3R-MoS2 [R3m], Si on S's site, on the 3a site with 3 Mo neighbours at a mean 2.40 Å | HSE06 (remark: a lower state may be missing) | emission width at 300 K (electron capture at charge 0): 0.21 eV
bare ruthenium(0001), reaction BuSH → C4H9S* + H* (by C-H scission; BuSH = butanethiol), 1.01 nm² cell, gas at 10 Pa | transition-state theory on rev-vdW-DF2//r2SCAN+rVV10 (remark: this method missed its lab check on sticking probabilities; with estimated vibrations) | log10 of the rate constant of the reaction from the adsorbed state in s⁻¹ (250 °C): 8.3
amorphous indium gallium zinc oxide (In:Ga:Zn = 2:1:1 in atomic ratio) with interstitial hydrogen, charge -1, as a hydroxyl whose O is bonded to Ga at 1.94 Å, In at 2.20 Å, with the next O 1.67 Å from H | r2SCAN (remark: a learned potential made the glass; this method's wavenumbers just missed their lab check) | harmonic O-H stretch wavenumber: 3253 cm-1 | O-H bond length: 0.985 Å | Bader charge of H: 0.61 e
gas-phase formation of Si(CH₂CH₃)(CH₃)₃ and ZnH(C₂H₅) from SiH(CH₃)₃ and Zn(C₂H₅)₂ via ligand exchange | ωB97X-D3(BJ) | reaction entropy at 298 K and 1 bar: -4.1 J/(mol K) | zero-point contribution to the reaction enthalpy: -2.1 kJ/mol
gas-phase DEA reaction SiClBrI + e⁻ → SiBrI⁻ + Cl | r2SCAN-D4//ωB97X-D3(BJ) (remark: not checked against measurements) | thermochemical threshold energy at 0 K: 1.41 eV
interstitial H in amorphous In-Ga oxide (In:Ga = 1:1), 180-atom sample no. 4 | r2SCAN + transition-state theory (remark: a learned potential made the glass; not checked against measurements) | ratio of the proton's diffusivity to the deuteron's (at 100 °C): 3.8 | ratio of the proton's diffusivity to the deuteron's (at 200 °C): 2.6 | ratio of the proton's diffusivity to the deuteron's (at 300 °C): 2.1 | ratio of the proton's diffusivity to the deuteron's (at 400 °C): 1.8
amorphous In-Ga-Zn oxide (In:Ga:Zn = 1:4:1), Zn atom (neighbours O at 1.89, 1.94, 2.07 and 2.14 Å; nearest metal Ga at 2.76 Å; 2.69 Å from the defect) at an O vacancy holding two H (charge +1; as two H on metals; the missing O was bonded to 3 Ga and 1 Zn; nearest metals Ga at 1.8 Å, Ga at 2.0 Å, Ga at 2.4 Å, Zn at 2.5 Å and Ga at 3.5 Å) | r2SCAN (remark: a learned potential made the glass; the structure isn't a minimum in HSE06; this form is never the stable one in HSE06) | net s spin on the atom (in its PAW sphere): -0.002 electrons | net p spin on the atom (in its PAW sphere): -0.002 electrons | net d spin on the atom (in its PAW sphere): 0.001 electrons
near-interfacial H_i defect in an a-Al₂O₃/a-SiO₂ stack, 1.5 Å into the amorphous SiO2 from interface 2, bonded to 1 O at charge +1, bonded to 1 Al at charge -1 | TASK (remark: one site in one model; a metastable level in HSE06; the same calculation in HSE06 missed its lab check) | transition level above valence band of amorphous Al2O3 (+1/0): 5.10 eV